formula; symmetry; system; theory; result
Cu2PbSrAs2; P-3m1; -; PET-MAD-S 1.6 (machine-learned potential); lowest zone-center optical phonon frequency (negative if imaginary) 37.71 cm⁻¹
TiGeO4; I-4m2; -; r2SCAN meta-GGA; cell volume per atom 11.0 Å³/atom
Ti2ZrCr2CP4; Imm2; -; DFT (PBEsol); heat of formation -0.62 eV per atom
IrB2; Pmmn; at a pressure of 5 GPa; optB88-vdW; electronic DOS in a window of about ±0.2 eV centered on the Fermi energy 0.270 states/eV per atom